Computed values

compound; symmetry; case; theory; remark; result
otherwise H-terminated Si(001)-2×1; -; band of the antisymmetric Si-H stretch of SiH3 bonded to Ge (4 modes per cell) at the reacting site after the step Si2H6(g) → SiH3* + SiH3* (at the two atoms of one dimer (bare Ge and bare Ge)), in-plane cell area of 2.4 nm²; rev-vdW-DF2; "not checked against measurements; the product may have lower forms"; IR intensity per cell with the field normal to the surface 8.4 km/mol
InGaZnO4 in the amorphous state; -; "H atom (neighbours Zn at 1.66 Å (which has 3 O), Zn at 1.72 Å (3 O); nearest O at 2.91 and 2.95 Å) at an O vacancy holding two H (charge +2; as one H on metal and a hydroxyl; the missing O was bonded to 1 Ga and 3 Zn; nearest metals Zn at 1.8 Å, Zn at 1.9 Å, Zn at 2.7 Å, Ga at 3.1 Å and In at 3.4 Å)"; LAK on r2SCAN geometries; "such values missed their lab check, which had only other elements; a learned potential made the glass; the sign means little, as η is near 1"; "²H QCC (C_Q) -0.042 MHz; EFG tensor asymmetry 0.95"
a 2-atom Ni cluster on monolayer WSe2; -; lowest form found, unreacted with the surface; HSE06+D3(BJ)//r2SCAN+rVV10; "the same calculation in r2SCAN+rVV10 missed its lab check; an atom lies within the surface; the flat form isn't level"; "E_b/n relative to isolated adatoms (positive = attractive) -0.11 eV; energy to remove one atom from the cluster as an isolated adatom -0.22 eV; energy released per atom on forming the adsorbed cluster from free gas-phase atoms (positive if exothermic) 1.81 eV"
Ga2O3 in the amorphous state; -; "O atom (neighbours Ga at 1.84 Å (which has 5 O), Ga at 1.86 Å (4 O), Ga at 1.88 Å (5 O); 2.57 Å from the defect) at interstitial H (charge -1; as H on metal; nearest metals Ga at 1.6 Å, Ga at 2.8 Å, Ga at 2.9 Å, Ga at 3.0 Å and Ga at 3.2 Å)"; LAK ΔSCF on r2SCAN geometries; "not checked against measurements; a learned potential made the glass; usually not the lowest form at this charge; without the cell's charged background, about 0.2 eV higher per unit of positive charge"; ΔBE(O 1s) relative to the O mean in the defect-free film -0.34 eV
AlN(11-20) clean surface; -; reaction Be (adatom) + Al (top layer) → Be (top layer) + Al (adatom) (incorporation of an adatom), A = 1.07 nm² per surface cell; HSE06-D3(BJ)//r2SCAN+rVV10; not checked against measurements; energy of incorporation, negative when favorable -0.56 eV
gas-phase reaction C2H4 → C2H2 + H2; -; -; ωB97M-V//PBE0-D3(BJ); not checked against measurements; reaction enthalpy at 298 K 185.1 kJ mol⁻¹
gallium zinc oxide (amorphous, 1 Ga per 5 Zn); -; "O atom (bonded to 4 Zn; 2.76 Å from the defect) at an O vacancy holding two H (charge 0; as two H on metals; the missing O was bonded to 2 Ga and 1 Zn; nearest metals Ga at 1.7 Å, Zn at 1.9 Å, Ga at 2.9 Å, Zn at 3.4 Å and Zn at 3.6 Å)"; HSE06 on r2SCAN geometries; "such values missed their lab check; a learned potential made the glass; includes a lasting rearrangement of the glass"; electric quadrupole coupling constant C_Q of the O-17 nucleus 2.85 MHz
elementary step cyclo[C(CHC)CCHCHCH]* + O* -> cyclo[C(CHC)CCCHCH]* + OH* on the Ir(111) surface; -; -; r2SCAN+rVV10//rev-vdW-DF2; the same calculation in rev-vdW-DF2 missed its lab check; E_a relative to separately adsorbed reactants 1.67 eV
Sr–Lu pair (neutral atoms, isolated); -; lowest electronic state found, unrestricted calculation; scalar-relativistic Hartree-Fock; unlike r2SCAN's; "number of excess majority-spin electrons at a distance of 0.4 Å 3; number of excess majority-spin electrons at a distance of 0.8 Å 3; number of excess majority-spin electrons at a distance of 0.9 Å 3; number of excess majority-spin electrons at a distance of 1.1 Å 5; number of excess majority-spin electrons at a distance of 1.2 Å 3; number of excess majority-spin electrons at a distance of 2.2 Å 1"
clean W(110); -; reaction Ru(dmbd)(CO)3 → Ru(dmbd)(CO)2* + CO* (Ru(dmbd)(CO)3 = tricarbonyl(2,3-dimethylbutadiene)ruthenium), A = 1.13 nm² per cell; rev-vdW-DF2//r2SCAN+rVV10; r2SCAN+rVV10 missed its lab check on barriers; "activation barrier relative to the adsorbed state 0.41 eV; apparent barrier (transition state vs. separated reactants) -4.62 eV"
O-deficient site (V_O) with added H close to the a-Al2O3/a-InGa3Zn2O8 interface; -; at a depth of 0.3 Å in amorphous InGa3Zn2O8 from interface 1; r2SCAN; "one site in one model; includes a wider rearrangement of the stack; a lower structure may be missing; the passivant doesn't stay bonded at the defect; its depth differs with its charge; not checked against measurements"; "energy released on binding a free H atom, with the defect in charge state +2 both before and after 0.82 eV; energy released on binding a free H atom, with the Fermi level at the valence-band maximum of amorphous InGa3Zn2O8 4.78 eV; binding energy E_b referenced to an isolated H atom, positive for a bound state, for the Fermi level at the middle of the amorphous InGa3Zn2O8 band gap 3.93 eV; binding energy of H relative to a free H atom (positive if bound), Fermi level at the CBM of amorphous InGa3Zn2O8 3.07 eV"
reaction Ru(acac)3(g) + 1/3 Si3H8(g) → RuSi(s) + 17/6 CH3CHO(g) + 37/12 C2H4(g) + 19/6 CO(g); -; acac: acetylacetonate; rev-vdW-DF2; this method missed its lab check, putting depositions too far uphill; "electronic energy of reaction 4.69 eV; free energy change of the reaction at 200 °C, 1 bar of each gas -1.81 eV; free energy change of the reaction at 300 °C, 1 bar of each gas -3.06 eV; free energy change of the reaction at 400 °C, 1 bar of each gas -4.29 eV"
bare TiN(100); -; "MoCl5 adsorbed on a full inhibitor layer of methanethiol (bound by MeSH → CH3S* + ½ H2; 6.2 per nm²), 1.78 nm² cell"; r2SCAN+rVV10; "it binds more strongly between the inhibitors; its electronic state is in doubt; the adsorbed precursor is ionized, so this holds only at about one per cell"; "d_min(Mo_molecule–H_inhibitor) 2.84 Å; vertical position of the precursor's Mo atom relative to the topmost non-hydrogen atom of the unperturbed layer, positive above 2.3 Å; Bader charge of the adsorbate -0.78 e"
bare monoclinic HfO2(-111); -; ordered monolayer of the sulfonic acid C12H26O3S (R-SO3H → RSO3* + H*, R = dodecyl, H* on a surface anion), 2.29 molecules per nm², 1 per cell; rev-vdW-DF2; not checked against measurements; "energy of reaction per attached molecule starting from the unfunctionalised substrate and the gas (negative if downhill) -4.06 eV; monolayer formation energy per unit area from the uncoated surface and the gas (negative if favourable) -9.3 eV/nm²"
Fe–Re pair (neutral atoms, isolated); -; lowest-lying state found, central collision (b = 0), energy in the centre-of-mass frame; scalar-relativistic PBE0; not checked against measurements; "distance of closest approach r_0 at E = 300 eV 0.845 Å; distance of closest approach r_0 at E = 1000 eV 0.640 Å; distance of closest approach r_0 at E = 3000 eV 0.4648 Å"
GaAs; -; gallium–arsenic divacancy (v_Ga–v_As), charge -1, spin 1/2, about Cs symmetry, nucleus: Ga with 4 As at 2.46 Å, 4.03 Å from the atom with the most spin, mean of 2 alike; DD-PBE0 on HSE06 geometries; this charge is never the stable one; integrated spin magnetization in the atom's Voronoi volume 0.018 electrons
the reaction C2H6* → C2H5* + H* on Si/Ti-terminated Ti5Si3(0001); -; -; harmonic transition-state theory on rev-vdW-DF2; "this method missed its lab check on barriers; the program warned about an electronic state"; "log10 k_f(200 °C) in s⁻¹ 9.9; log10 k_f(300 °C) in s⁻¹ 10.2; log10 k_f(400 °C) in s⁻¹ 10.4; log10 of the reverse rate constant in s⁻¹ at 300 °C, per site at unit coverages -5.9; log10 of the reactive sticking coefficient at 300 °C -1.8"
Al_n cluster (n = 2) on a 4H-SiC(0001) slab with all top Si atoms singly H-terminated; -; unreacted with the surface; r2SCAN+rVV10; this method missed its lab check; energy of the heaped or upright form less the flat-lying form 0.29 eV
wurtzite GaN with Sc on 25% of the cation sites; -; (0001) film at -2% biaxial strain, one quasi-random Ga36Sc12N48 cell, uniform polarization reversal through the layered hexagonal structure; r2SCAN+rVV10; "this method missed its lab check; real films switch at far lower fields"; "intrinsic coercive field from the maximum slope of the switching path, forward 38.4 MV/cm; E_c (intrinsic, max. path slope, backward) 39.3 MV/cm"
free-standing graphene with a six-atom hole (one ring); -; in a periodic sheet of 66 atoms; rev-vdW-DF2 on r2SCAN+rVV10 geometries; -; "size of the largest atomic moment that opposes the main one (in its PAW sphere) 0.51 μB; size of the largest atomic moment (in its PAW sphere) 0.51 μB"
CsCl-type RuAl Σ3 (112)[1-10] symmetric tilt boundary with Ti replacing Ru; -; 2.29 solutes per nm² of boundary; r2SCAN + Landauer transport; "this method missed its lab check on pure metals' clean boundaries; the solute changed the boundary's structure; may not be converged"; "Δγ_GB (specific resistance change from the clean GB) 0.46 fΩ m²; specific resistance 1.12 fΩ m²; average reflection probability R 60.4 %; Landauer–Büttiker conductance per unit area 0.5414 ×10¹⁵ S/m²"
the gas-phase dissociative ionization e⁻ + InH2(SMe) → InH(SMe) + H⁺ + 2 e⁻; -; -; PBE0-D3(BJ)//ωB97X-D3(BJ); not checked against measurements; E_th (thermochemical, 0 K) 16.48 eV
BaNb7O9; P4/mmm; r2SCAN structure; r2SCAN + SOC; -; "(ρ₀λ)_a, constant mean free path 20.4 ×10⁻¹⁶ Ω m²; resistivity–mean free path product for transport along c, constant-λ approximation 86.1 ×10⁻¹⁶ Ω m²; ρ_0λ from the directionally averaged conductivity in the constant-mean-free-path approximation 27.4 ×10⁻¹⁶ Ω m²"
gas-phase dissociative ionization e⁻ + GaMe3(NMe3) → GaMe2(NMe3)⁺ + CH3 + 2 e⁻; -; -; PBE0-D3(BJ)//ωB97X-D3(BJ); not checked against measurements; E_th (thermochemical, 0 K) 7.94 eV
electron-impact cracking of SiBr3 gas to SiBr2⁺ + Br + 2e⁻; -; -; PBE0-D3(BJ)//ωB97X-D3(BJ); not checked against measurements; E_th (thermochemical, 0 K) 11.47 eV
an isolated pair of neutral N and Si atoms; -; lowest electronic state found, head-on collision, by centre-of-mass energy; scalar-relativistic LDA; "not checked against measurements; the basis may hold a barely bound electron too tightly"; distance of closest approach r_0 at E = 3000 eV 0.1744 Å
Al vacancy on Al/Ti-terminated L10 TiAl(101); -; without surface reconstruction; RPBE; "not checked against measurements; its lowest form is Ti vacancy plus Ti on Al's site; uses lower magnetic states in which it wasn't relaxed"; E_f^eff at 300 °C (relative to stoichiometric bulk) 1.36 eV
reaction Co(tmeda)* → Co* + tmeda* on Co/Si-terminated CoSi(100); -; tmeda: tetramethylethylenediamine; rev-vdW-DF2; this method puts whole depositions too far uphill; energy change of the surface reaction, each species adsorbed on its own 0.33 eV
decomposition of surface-bound CCHCHCHC(C)CHC to surface-bound CCHC(C)CHCHCC and H on Ru(0001) with 3.9 coadsorbed O atoms per nm²; -; in-plane cell area 1.02 nm²; RPBE//rev-vdW-DF2; -; "activation energy from the adsorbed reactant 1.78 eV; difference in gas-referenced transition-state energy between the covered and clean surfaces (covered − clean) 1.44 eV"
α-cristobalite SiO2(101) surface with 4.9 single silanols/nm²; -; etch step (*O)3Si(CH3) + HCl(g) → (*O)2SiCl(CH3) + *OH (HCl breaking the Si-O back bond), simulation cell of 1.63 nm²; HSE06-D3(BJ)//r2SCAN+rVV10 with a ωB97M-V cluster correction; r2SCAN+rVV10 missed its lab check on barriers; "E_a (from the adsorbed state) 1.80 eV; E(TS) − E(separated reactants) 1.35 eV; E_a,rev 1.16 eV"
layer of Br adatoms on Si-terminated ZrSi2(021) (lattice parameters c < a < b); -; in-plane cell area 0.92 nm²; RPBE//rev-vdW-DF2; not checked against measurements; "mean reaction energy per adsorbate for forming the adlayer from Br2(g), at 7.6 nm⁻² -1.25 eV; mean reaction energy per adsorbate for forming the adlayer from Br2(g), at 8.7 nm⁻² -1.13 eV; mean reaction energy per adsorbate for forming the adlayer from Br2(g), at 9.8 nm⁻² -1.06 eV"
InP; -; Pd in an interstitial position (Pd_i); r2SCAN+rVV10; -; "Bader charge on Pd for defect charge state q = +1 -0.19 e; Bader charge on Pd for defect charge state q = 0 -0.26 e"